{"formula": "Ti9GaAl2", "sg": "P4/mmm", "xc": "r²SCAN", "quadrupole coupling size (Al) [MHz]": 0.500, "highest NQR line (Al) [MHz]": 0.150}
{"formula": "Pt2 Zn15 Zr2", "sg": "R-3m", "xc": "r²SCAN", "plasma frequency [eV]": 3.33, "rms Fermi velocity [×10⁵ m/s]": 4.56, "resistivity times mean free path [×10⁻¹⁶ Ω m²]": 22.8, "lowest plasma frequency [eV]": 3.18, "highest plasma frequency [eV]": 3.62, "resistivity times mean free path along best axis [×10⁻¹⁶ Ω m²]": 20.3}
{"formula": "C8H17NO8", "sg": "P-1", "xc": "r2SCAN+rVV10", "electrons per atom (filled shells, C 2p)": 2.5, "band centre from the valence band top (filled shells, C 2p) [eV]": -5.32, "electrons per atom (filled shells, H 1s)": 0.6, "band centre from the valence band top (filled shells, H 1s) [eV]": -5.61, "electrons per atom (filled shells, O 2p)": 4.7, "band centre from the valence band top (filled shells, O 2p) [eV]": -3.38}
{"formula": "ordered Sr0.5Ca0.5Au2", "sg": "P6/mmm", "xc": "r²SCAN", "wavelength (dip in reflectance) [nm]": 400, "reflectance (dip in reflectance) [%]": 34}
{"formula": "C1 Ta3 Zn3", "sg": "Fd-3m", "xc": "r²SCAN", "mean Bader basin volume (Ta) [Å³]": 15.0, "mean Bader basin volume (Zn) [Å³]": 14.4, "mean Bader basin volume (C) [Å³]": 11.1}
{"formula": "ordered Sr0.5Ca0.5Al2O4", "sg": "Imm2", "xc": "r²SCAN", "elastic constant (C44) [GPa]": 60.1, "elastic constant (C55) [GPa]": 50.4, "elastic constant (C66) [GPa]": 43.7}
{"formula": "C14H15ClO2", "sg": "P21", "xc": "r2SCAN+rVV10", "volume [Å³ per atom]": 9.1}
{"formula": "CsCdCmTe3", "sg": "Cmcm", "xc": "r2SCAN+rVV10", "mean electron effective mass [electron masses]": 5.80}